## WCrCoIr (Pmmm), 193Ir Mössbauer spectrum
r²SCAN results
quadrupole splitting ΔE_Q of Ir: -0.93 mm/s
principal EFG component V_zz at the Ir site: -5.52 ×10²¹ V/m²
quadrupole asymmetry parameter for iridium: 0.77

## C₃H₄LiN₇O (P1̄, no. 2), at a temperature of 300 K
r2SCAN+rVV10 results
percentage share of four-phonon interactions in the scattering of heat-conducting phonons: 15
coherences' conductivity κ_C as a percentage of total lattice thermal conductivity: 6